First-principles data

formula, method, remark, nearest-neighbour distance to Al at the preferred adsorption site [Å], "adsorption height at the most stable site, measured from the clean surface's topmost atom [Å]", Bader charge in the most favourable adsorption site [e], magnitude of the adatom's Hirshfeld magnetic moment (spin only) at the lowest-energy site [μB]
a single Cu adatom on Al(110), r²SCAN+rVV10, "the adatom is metastable, as it's lower once it enters or rearranges the surface", 2.39, 0.87, -1.72, 0.00